{"compound": "anatase titanium(IV) oxide", "space_group": "I41/amd", "system": "missing Ti atom, charge -1, spin 1/2, about Cs symmetry, nucleus: Ti with 6 O at 1.80 to 2.23 Å, 3.18 Å from the atom with the most spin", "method": "r2SCAN on HSE06 geometries", "remark": "this charge is never the stable one; the state is in doubt; in a test radical the isotropic part was over 25% off the all-electron value", "⁴⁷Ti Fermi contact term a_iso [MHz]": 1.63, "anisotropic HFCC b(⁴⁷Ti) in A∥ = A_iso + 2b [MHz]": -0.05}
{"compound": "4H-carborundum", "system": "Ti-on-Si substitution complexed with a missing Si atom, 4H polytype, charge -3, spin 1/2, on the hexagonal site of Si and the quasi-cubic site of Si, about C1 symmetry, nucleus: Ti with 4 C at 1.85 to 2.19 Å, part of the defect, 4.32 Å from the atom with the most spin", "method": "DD-PBE0 on HSE06 geometries", "remark": "transition-metal guests' couplings missed their lab check", "⁴⁷Ti Fermi contact term a_iso [MHz]": 0.08, "anisotropic HFCC b(⁴⁷Ti) in A∥ = A_iso + 2b [MHz]": -0.19}